Crystal & Case & Method & Remark & Initial-state ΔBE(Zn 1s) vs. the Zn mean in the defect-free film [eV] & Initial-state zinc 1s core-electron binding energy minus that of the same atom without the defect [eV] \\
\hline
amorphous InGaZnO4 with a low mass density of 5.53 g cm⁻³ & Zn atom (bonded to 5 O; 3.92 Å from the defect) at an O vacancy (charge 0; the missing O was bonded to 1 In, 2 Ga and 1 Zn; nearest metals Zn at 1.5 Å, Ga at 1.7 Å, Ga at 2.3 Å, In at 2.4 Å and Ga at 3.7 Å) & r2SCAN meta-GGA & not checked against measurements; a learned potential made the glass; with the core hole its sign may differ & 0.07 & 0.01 \\